DFT results

r²SCAN run on Zr4NbC4(001) (I4/m, #87), 4.7 Å slab finished: electronic density of states near the Fermi level (within about 0.2 eV) = 0.543 states/eV per atom
GGA-PBEsol run on HfGeSi2O8(010) (Cmm2, #35), 9.5 Å slab finished: valence band maximum below the vacuum level = 6.84 eV